Simulation summary

## Al2Si2S5O in Cm
LDA results
formation energy: -1.2 eV per atom

## Sr2NiSbO6 in Fm-3m
r2SCAN results
formation energy: -2.2 eV per atom

## CaAg2SnS4 in I-42m
HSE06 results
formation energy: -0.8 eV per atom

## Y2PdGa in Fm-3m
r²SCAN+D3(BJ)-ATM results
formation energy: -0.8 eV per atom

## Ta2VO6 in Cm
BEEF-vdW results
remark: doubtful: it includes the strain energy of another functional's geometry
formation energy: -2.7 eV per atom

## BiSbSe2Te in R3m, sheet, layer number N = 1
rev-vdW-DF2 results
formation energy: -0.2 eV per atom

## ZrCo2P2 in P-3m1
LDA results
remark: doubtful: it includes the strain energy of another functional's geometry
formation energy: -1.1 eV per atom

## Sc8TeSe7 in C2/m
PBEsol results
formation energy: -1.6 eV per atom

## SrPd2Sb in Pnma
PBEsol results
formation energy: -0.8 eV per atom

## MgZn5Ge3O12 in P1
SevenNet-l3i5 (machine-learned potential) results
formation energy: -1.7 eV per atom

## Co3Cu in P3m1
MACE-MPA-0 (machine-learned potential) results
formation energy: 0.0 eV per atom

## HfTi3P2 in I4mm
r²SCAN+SOC results
remark: doubtful: it includes the strain energy of another functional's geometry
formation energy: -1.2 eV per atom

## V2CoNi2Si4 in P3m1
HSE06 results
remark: doubtful: it includes the strain energy of another functional's geometry
formation energy: -0.2 eV per atom

## NaLi2AgI4 in I-42m
PBEsol results
formation energy: -1.1 eV per atom

## IrRhCoNi in R3m
PBEsol results
formation energy: 0.1 eV per atom

## Pb2SiGeO6 in Fm-3m
MACE-MPA-0 (machine-learned potential) results
formation energy: -1.7 eV per atom

## Sc2Pt5Ge in Pbam
r²SCAN+D3(BJ)-ATM results
remark: doubtful: it includes the strain energy of another functional's geometry
formation energy: -1.0 eV per atom

## MgRhPdZn in F-43m
PBEsol results
formation energy: -0.6 eV per atom

## K2SrSnBr6 in R3
SevenNet-l3i5 (machine-learned potential) results
formation energy: -1.7 eV per atom

## WMoGeSi3 in Cmcm
HSE06 results
remark: doubtful: it includes the strain energy of another functional's geometry
formation energy: -0.3 eV per atom

## HfW2RuO8 in Cmm2
r²SCAN+rVV10 results
formation energy: -2.3 eV per atom

## ScTaCr4 in F-43m
TM results
remark: doubtful: it includes the strain energy of another functional's geometry
formation energy: 0.0 eV per atom

## RbNaHg2Br6 in R-3
r²SCAN+D3(BJ) results
formation energy: -1.2 eV per atom

## Gd2Ni8SiGe in Immm
HSE06 results
formation energy: -0.5 eV per atom

## PbGeTeO6 in P312
HSE06 results
formation energy: -1.3 eV per atom

## Sr2In3Bi2 in C2/m
r2SCAN results
remark: doubtful: it includes the strain energy of another functional's geometry
formation energy: -0.5 eV per atom

## AsP2S6 in P-31m
rev-vdW-DF2 results
formation energy: -0.1 eV per atom

## Co8N in Fm-3m
HSE06 results
remark: doubtful: it includes the strain energy of another functional's geometry
formation energy: 0.1 eV per atom

## Sr3Pd7Al2 in R-3m
HSE06 results
remark: doubtful: it includes the strain energy of another functional's geometry
formation energy: -0.9 eV per atom

## TaNb3As4Se4 in C2
PET-OMat-S (machine-learned potential) results
formation energy: -0.6 eV per atom

## Ir2CoAl in P3m1
mBEEF results
remark: doubtful: it includes the strain energy of another functional's geometry
formation energy: -0.2 eV per atom

## Cu2SiSe2S in Cmc21
PBEsol results
formation energy: -0.3 eV per atom